TlCd(NO2)3 in R3 was studied in r2SCAN, where its powder d equals 5.12 pm/V, its largest d with pump and harmonic polarised alike equals 8.29 pm/V and its Miller ratio equals 0.426 pm/V. Within r2SCAN, MgZnTe2 in Pmn21 is found to have a powder d of 22.0 pm/V, a largest d with pump and harmonic polarised alike of 32.1 pm/V and a Miller ratio of 0.154 pm/V. Within r2SCAN, monoclinic barium dititanate in C2 is found to have a powder d of 5.57 pm/V, a largest d with pump and harmonic polarised alike of 9.87 pm/V and a Miller ratio of 0.095 pm/V. tetragonal intermetallic Nb2FeNiSn2 in I-42d was studied in r2SCAN, where its powder d equals 167 pm/V, its largest d with pump and harmonic polarised alike equals 228 pm/V and its Miller ratio equals 0.013 pm/V. Within r2SCAN, monoclinic tellurium dioxide in C2 is found to have a powder d of 5.77 pm/V, a largest d with pump and harmonic polarised alike of 7.69 pm/V and a Miller ratio of 0.135 pm/V. Within r2SCAN, trigonal strontium silver rhodium fluoride (SrAgRhF6) in P312 is found to have a powder d of 0.90 pm/V, a largest d with pump and harmonic polarised alike of 1.30 pm/V and a Miller ratio of 0.246 pm/V. Within r2SCAN, tetragonal silver magnesium aluminum selenide (AgMg2AlSe4) in I-42m is found to have a powder d of 4.20 pm/V, a largest d with pump and harmonic polarised alike of 5.74 pm/V and a Miller ratio of 0.063 pm/V. Within r2SCAN, GaP3O9 in Cc is found to have a powder d of 0.40 pm/V, a largest d with pump and harmonic polarised alike of 0.61 pm/V and a Miller ratio of 0.094 pm/V. rhombohedral magnesium indium gallium oxide (Mg3InGaO6) in R3m was studied in r2SCAN, where its powder d equals 0.30 pm/V, its largest d with pump and harmonic polarised alike equals 0.67 pm/V and its Miller ratio equals 0.024 pm/V. cubic intermetallic TiAuIn in F-43m was studied in r2SCAN, where its powder d equals 9.25 pm/V, its largest d with pump and harmonic polarised alike equals 12.6 pm/V, its refractive index equals 4.973 and its Miller ratio equals 0.001 pm/V. monoclinic Ag2In2GeS6 in Cc was studied in r2SCAN, where its powder d equals 6.82 pm/V, its largest d with pump and harmonic polarised alike equals 8.15 pm/V and its Miller ratio equals 0.054 pm/V. tetragonal ordered ZnTe0.2Se0.8 in I-4m2 was studied in r2SCAN, where its powder d equals 24.0 pm/V, its largest d with pump and harmonic polarised alike equals 32.7 pm/V and its Miller ratio equals 0.126 pm/V. orthorhombic Bi2OS2 in Cmc2_1 was studied in r2SCAN, where its powder d equals 24.6 pm/V, its largest d with pump and harmonic polarised alike equals 57.0 pm/V and its Miller ratio equals 0.034 pm/V. Within r2SCAN, Ag2CdSiTe3S in Cm is found to have a powder d of 79.3 pm/V, a largest d with pump and harmonic polarised alike of 140 pm/V and a Miller ratio of 0.195 pm/V. tetragonal ordered CdTe0.5Se0.5 in I-42d was studied in r2SCAN, where its powder d equals 43.0 pm/V, its largest d with pump and harmonic polarised alike equals 58.8 pm/V and its Miller ratio equals 0.192 pm/V. ScNbPt2Sn2 in Pmn21 was studied in r2SCAN, where its powder d equals 21.7 pm/V, its largest d with pump and harmonic polarised alike equals 27.8 pm/V and its Miller ratio equals 0.005 pm/V. Within r2SCAN, tetragonal mercury beryllium selenide (HgBeSe2) in I-42d is found to have a powder d of 40.8 pm/V, a largest d with pump and harmonic polarised alike of 55.8 pm/V and a Miller ratio of 0.125 pm/V. trigonal BiPdSbO6 in P312 was studied in r2SCAN, where its powder d equals 17.5 pm/V, its largest d with pump and harmonic polarised alike equals 25.4 pm/V and its Miller ratio equals 0.086 pm/V. Within r2SCAN, rhombohedral calcium bismuth oxide (CaBiO3) in R3 is found to have a powder d of 10.1 pm/V, a largest d with pump and harmonic polarised alike of 13.5 pm/V and a Miller ratio of 0.201 pm/V. Within r2SCAN, Ba(ClO3)2 in Fdd2 is found to have a powder d of 0.30 pm/V, a largest d with pump and harmonic polarised alike of 0.70 pm/V and a Miller ratio of 0.084 pm/V. Within r2SCAN, tetragonal magnesium gold indium selenide (Mg2AuInSe4) in I-42m is found to have a powder d of 3.82 pm/V, a largest d with pump and harmonic polarised alike of 5.22 pm/V and a Miller ratio of 0.021 pm/V. Sn3As4 in P-43m was studied in r2SCAN, where its powder d equals 237 pm/V, its largest d with pump and harmonic polarised alike equals 324 pm/V, its refractive index equals 3.892 and its Miller ratio equals 0.084 pm/V. Ga3VO7 in R3m was studied in r2SCAN, where its powder d equals 4.24 pm/V, its largest d with pump and harmonic polarised alike equals 9.68 pm/V and its Miller ratio equals 0.177 pm/V. Within r2SCAN, trigonal strontium zinc tin fluoride (SrZnSnF6) in P312 is found to have a powder d of 0.40 pm/V, a largest d with pump and harmonic polarised alike of 0.57 pm/V and a Miller ratio of 0.083 pm/V.